## (001)-oriented LiMn2N3 surface (space group Cmc21)
RPBE results
RPBE adsorption energy of H: -0.40 eV

## (0001)-oriented Ba2Ni2Si surface (space group R-3m)
RPBE results
RPBE adsorption energy of H: -0.55 eV

## (010)-oriented epsilon-Cu3Sn surface (space group Cmcm)
RPBE results
RPBE adsorption energy of H: -0.128 eV

## (110)-oriented chalcopyrite AIS surface (space group I-42d)
RPBE results
remark: relaxed again to a volume 9% larger than its try's
RPBE adsorption energy of H: 0.39 eV

## (11-20)-oriented Ni3SiW2 Laves phase surface
RPBE results
RPBE adsorption energy of H: -0.63 eV

## CaScNi (space group Cmcm), (010) surface
RPBE results
RPBE adsorption energy of H: -0.60 eV
*CH3 adsorption energy ΔE from RPBE: 0.39 eV
RPBE ΔΔE_ads (H − CH3): -0.99 eV

## (100)-oriented GeTa surface (space group P213), slab: large
RPBE results
RPBE adsorption energy of H: -0.35 eV

## (010)-oriented Co5GaMn6 surface (space group Cmmm)
RPBE results
RPBE adsorption energy of H: -0.65 eV
RPBE adsorption energy of N: -1.01 eV
ΔE_H* − ΔE_N* (RPBE): 0.362 eV

## (001)-oriented HfPbPd6 surface (space group P4/mmm)
RPBE results
RPBE adsorption energy of H: -0.23 eV
RPBE adsorption energy of S: -1.45 eV
ΔE_H* − ΔE_S* (RPBE): 1.22 eV

## (010)-oriented Pd5V surface (space group Cmmm)
RPBE results
RPBE adsorption energy of H: -0.25 eV
*OH adsorption energy ΔE from RPBE: 0.74 eV
RPBE ΔΔE_ads (H − OH): -0.99 eV

## TiTaN (space group P3m1), (01-11) surface
RPBE results
RPBE adsorption energy of H: -1.11 eV

## (10-10)-oriented D019 InNi3 surface
RPBE results
RPBE adsorption energy of H: -0.43 eV

## stumpflite (PtSb)
RPBE results
RPBE adsorption energy of H: -0.03 eV

## (11-24)-oriented Te3TiZr surface (space group P-31c), slab: large
RPBE results
RPBE adsorption energy of H: 0.07 eV

## (31-2)-oriented Fe3Ir8 surface (space group C2/m)
RPBE results
RPBE adsorption energy of H: -0.47 eV
RPBE adsorption energy of O: 0.21 eV
ΔE_H* − ΔE_O* (RPBE): -0.69 eV

## In2MgNd3 (space group P-3m1)
RPBE results
RPBE adsorption energy of H: -0.80 eV